r2SCAN+rVV10 predicts that O6Pb3S (Cmcm, #63) has a CBM effective mass of 0.78 m_e.

GGA-PBEsol predicts that a 2D slab of ordered Ge0.5Sn0.5SSe (remark: doubtful: the gap is so narrow that the bands may be inverted) has a CBM effective mass of 0.33 m_e.

GGA-PBE gives Cs2Pd2PtS4 (Fmmm) a CBM effective mass of 1.39 m_e.

GGA-PBEsol gives NaNbSe2 (P6_3/mmc, #194) (+2.4% (0001) biaxial strain) a CBM effective mass of 0.61 m_e.

GGA-PBEsol gives ordered Hf0.25Ti0.75O2 (C222, #21) (-1% (001) biaxial strain) a CBM effective mass of 0.64 m_e.

DFT-LDA gives rhombohedral tetraaluminium tricarbide (R-3m, #166) (biaxially strained by +3% in the (0001) plane, cell otherwise fixed) (remark: doubtful) a CBM effective mass of 0.32 m_e.

GGA-PBEsol gives a 2D slab of ordered As2Se1.5S1.5 (+4% uniaxial strain along the shortest lattice vector, other dimensions fixed) a CBM effective mass of 0.91 m_e.

r²SCAN gives ordered Ba0.5Sr0.5ZrO3 (P4/mmm, #123) (sheared by +1.8% between the [100] and [001] axes) (remark: doubtful: the result may have an error that comes from the set-up or the analysis) a CBM effective mass of 0.52 m_e.

PBE+D3(BJ) predicts that 8H-carborundum has a CBM effective mass of 0.38 m_e. When SiC (α, P63mc) is measured, the electron mass is 0.6 m_e (averaged effective mass).

DFT-LDA predicts that H6Na3O7Ta (R3, #146) (+1.6% (0001) biaxial strain) has a CBM effective mass of 0.54 m_e.

GGA-PBEsol predicts that Y3Si6N11 (P4bm) (-1.5% biaxial strain in the (001) plane) (remark: doubtful) has a CBM effective mass of 1.07 m_e.

DFT-LDA gives calcium nitride fluoride (P-3m1, #164) a CBM effective mass of 0.36 m_e.

revPBE gives InN3Sc2 (P-3m1, #164) (pressurized to 4.5 GPa) a CBM effective mass of 0.51 m_e.

PBE+D3(BJ) predicts that ordered Hf0.75Zr0.25S1.25Se0.75 (Pm, #6) (remark: doubtful) has a CBM effective mass of 0.46 m_e.

GGA-PBEsol predicts that hexagonal diyttrium dioxide sulfide (+1% (11-20) biaxial strain) has a CBM effective mass of 0.65 m_e.

GGA-PBE gives ordered Cd0.5Zn0.5S0.5Se0.5 (P3m1, #156) (-1.5% (11-20) biaxial strain) a CBM effective mass of 0.10 m_e.

GGA-PBE predicts that BiNa2O6Sb (R3, #146) has a CBM effective mass of 0.42 m_e.

mBJ gives ordered Ga0.2Sc0.4In0.4N (R3m, #160) a CBM effective mass of 0.26 m_e.

DFT-LDA gives ZrTiN2Cl2 (Pmm2) (remark: doubtful) a CBM effective mass of 0.41 m_e.

AM05 gives tetragonal perovskite lead(II) titanate (pressurized to 4 GPa) (remark: doubtful) a CBM effective mass of 0.66 m_e.

DFT-LDA gives F4MgPb (Pmn2_1, #31) a CBM effective mass of 1.27 m_e.

GGA-PBE predicts that ordered W0.5Mo0.5O3 (P2_1, #4) (remark: doubtful) has a CBM effective mass of 0.52 m_e.

DFT-LDA gives ZrSi2O6 (C222) (+2.4% biaxial strain in the (001) plane) a CBM effective mass of 0.62 m_e.

GGA-PBE gives SrBaTi2O6 (Amm2) a CBM effective mass of 0.75 m_e.